DFT results

* CsRb₂InCl₄ (P2/m): r²SCAN mass density 3.148 g/cm3, avg. NN distance r_NN 3.291 Å, lattice constant a 8.132 Å, unit-cell edge length b 4.712 Å, cell length c 8.180 Å, β angle of the conventional unit cell 109.4 °
* InAl2AsP2 (P3m1): r²SCAN mass density 3.680 g/cm3, avg. NN distance r_NN 2.405 Å, lattice constant a 4.021 Å, cell length c 9.850 Å, average nearest-neighbor distance at the 4-coordinate P site 2.444 Å
* TlVOBr₃Cl (P1): r²SCAN+rVV10 mass density 5.265 g/cm3, avg. NN distance r_NN 2.285 Å, unit-cell edge length b 6.504 Å, average nearest-neighbor distance at the 14-coordinate Tl site 3.561 Å
* AgK2Rb2F5 (C2/m): r²SCAN mass density 3.927 g/cm3, avg. NN distance r_NN 2.592 Å, lattice constant a 12.44 Å, unit-cell edge length b 3.824 Å, cell length c 9.210 Å, β angle of the conventional unit cell 119.2 °
* Al₄B₂As₃Sb₃ (P3m1): r²SCAN mass density 4.314 g/cm3, avg. NN distance r_NN 2.378 Å, lattice constant a 4.004 Å, average nearest-neighbor distance at the 4-coordinate Al site 2.539 Å
* Heusler TiCo2Al (Fm-3m), -1% uniaxial strain along [110]: r²SCAN mass density 6.598 g/cm3, avg. NN distance r_NN 2.497 Å, shortest Co–neighbor distance in the first coordination shell 2.497 Å, longest center-to-vertex distance in the Co coordination polyhedron 2.516 Å, strain averaged over the two transverse directions 0.236 %
* Ge₈SnSi (Cm): r²SCAN mass density 5.119 g/cm3, avg. NN distance r_NN 2.457 Å, lattice constant a 21.09 Å, unit-cell edge length b 4.055 Å, cell length c 5.736 Å, β angle of the conventional unit cell 105.8 °
* HfSn₂SSe₅ (P3m1): r²SCAN+rVV10 mass density 6.121 g/cm3, avg. NN distance r_NN 2.670 Å, lattice constant a 3.773 Å, cell length c 18.54 Å, average nearest-neighbor distance at the 6-coordinate Hf site 2.674 Å
* In₄Sn₂SeS (I4̄): r²SCAN mass density 5.225 g/cm3, avg. NN distance r_NN 2.712 Å, lattice constant a 6.307 Å, cell length c 12.91 Å, average bond length from Se to its 4 closest atoms 2.768 Å, average bond length from S to its 4 closest atoms 2.670 Å
* Sr₃CaN₂Br₂ (R3̄m): r²SCAN mass density 4.360 g/cm3, avg. NN distance r_NN 2.748 Å, lattice constant a 8.058 Å, cell length c 19.94 Å, average nearest-neighbor distance at the 6-coordinate Br site 3.115 Å
* CdBe₄SSe₄ (I4̄m2): r²SCAN mass density 4.438 g/cm3, avg. NN distance r_NN 2.255 Å, lattice constant a 3.699 Å, cell length c 27.14 Å, average nearest-neighbor distance at the 4-coordinate Be site 2.226 Å
* HfZrGe (P4/nmm): r²SCAN mass density 9.613 g/cm3, avg. NN distance r_NN 2.764 Å, lattice constant a 3.930 Å, cell length c 7.658 Å, average nearest-neighbor distance at the 5-coordinate Hf site 2.835 Å